First-principles data

(11-20)-oriented Al3CuAg surface in P3m1, trigonal, thickness t = 4.2 Å by GGA-PBEsol → surface energy per unit area 0.99 J/m^2
(001)-oriented orthorhombic TiLaO3 surface, thickness t = 8.3 Å by GGA-PBE (remark: doubtful: it includes the strain energy of another functional's geometry) → surface energy per unit area 1.15 J/m^2
(010)-oriented MoWO4 surface in Cmmm, orthorhombic, thickness t = 14.0 Å by GGA-PBE → surface energy per unit area 1.20 J/m^2
(010)-oriented TiZrSi2 surface in Pmc2_1, orthorhombic, thickness t = 10.3 Å by DFT-LDA (remark: doubtful: it includes the strain energy of another functional's geometry) → surface energy per unit area 2.65 J/m^2
Ti3CN2 in P21/m, (100) surface, 10.5 Å film by DFT-LDA (remark: doubtful: it includes the strain energy of another functional's geometry) → surface energy per unit area 3.51 J/m^2
(100)-oriented BiLa2 surface in I4/mmm, tetragonal, thickness t = 9.3 Å by GGA-PBEsol → surface energy per unit area 0.90 J/m^2
(0001)-oriented In surface in P6_3/mmc, hexagonal, thickness t = 5.5 Å by PET-OMAD-S (machine-learned potential) → surface energy per unit area 0.42 J/m^2 [measured: In (I4/mmm): mean surface energy 0.63 J/m² (generally measured just below the melting point)]
(110)-oriented alpha-Li2O surface, thickness t = 13.1 Å by PBEsol+D3 (remark: doubtful: it includes the strain energy of another functional's geometry) → surface energy per unit area 1.38 J/m^2
(10-11)-oriented Sn4As3 surface in R-3m, rhombohedral, thickness t = 10.6 Å by GGA-PBEsol → surface energy per unit area 0.59 J/m^2
(110)-oriented CsCl-type RuSi surface, thickness t = 10.4 Å by GGA-PBEsol (remark: doubtful: it includes the strain energy of another functional's geometry) → surface energy per unit area 1.99 J/m^2
(111)-oriented Pd surface, thickness t = 11.2 Å by GGA-PBEsol → surface energy per unit area 1.65 J/m^2 [measured: Pd (fcc, Fm-3m): mean surface energy 2.1 J/m²]
(110)-oriented AlSb surface, thickness t = 8.7 Å by GGA-PBE (remark: doubtful: it includes the strain energy of another functional's geometry) → surface energy per unit area 0.54 J/m^2
α-CsCl in Pm-3m, (110) surface, 23.0 Å film by GGA-PBEsol → surface energy per unit area 0.17 J/m^2
InAlPSb in R3m, (11-20) surface, 6.4 Å film by PET-MAD-S 1.6 (machine-learned potential) → surface energy per unit area 0.67 J/m^2
cubic Ag2O in Pn-3m, (111) surface, 5.4 Å film by GGA-PBEsol → surface energy per unit area 0.62 J/m^2
wurtzite MgO in P63mc, (10-10) surface, 14.3 Å film by r2SCAN+rVV10 (remark: doubtful: it includes the strain energy of another functional's geometry) → surface energy per unit area 1.62 J/m^2 [measured: MgO (phase not stated): surface energy 1.2 J/m² (single crystal, 77 K, approximate mean effective surface energy to initiate cleavage, pre-cracked and tested at -196 C, double-cantilever beam cleavage)]